Calculations on the band of the Si-O stretch of O bonded to Hf and Si (mixed with the antisymmetric Hf-O stretch of O bonded to Hf and Si; Si-O stretch of OH bonded to Si; the lower in wavenumber of 2 such; one mode per cell) at the reacting site after the step O-H* + O-HfCl3* → (O)2HfCl2* + HCl (earlier: HfCl4 binds at O-H and loses Cl as HCl) on SiO2 (amorphous, surface OH: 4.1 nm⁻²) (cell area 1.5 nm²) with PBEsol (remark: not checked against measurements; one small patch, and a learned potential made the glass; the product may have lower forms) yield an absolute IR intensity A per cell (E-field perpendicular to the surface) of 3.8 km/mol. With PBEsol, we obtain for the band of the symmetric B-H stretch of BH2 bonded to Si (one mode per cell) at the reacting site after the step BH3(g) → BH2* + H* (at an adatom and the nearest rest atom (bare Si and bare Si)) on clean Si(111)-2×2 with adatoms (cell area 1.5 nm²) (remark: not checked against measurements; the product may have lower forms; rough, from few k-points) an infrared band strength per cell, summed over the two in-plane axes of 95 km/mol.